First-principles data

Calculations on Cr2Cl3I3 [Amm2] (on the lattice of Ti2Cl3I3) with rev-vdW-DF2 yield an average nearest-neighbor distance of 2.483 angstrom and an average of the 8 shortest interatomic distances from the Cr site of 2.637 angstrom. With GGA-PBE, we obtain for an isolated sheet of AsSbSTe₂ (biaxial strain ε∥ = +3.2%) a total energy per atom referenced to zero strain of 14.98 meV atom⁻¹ and an average in-plane stress (tensile positive) of 2.468 N/m.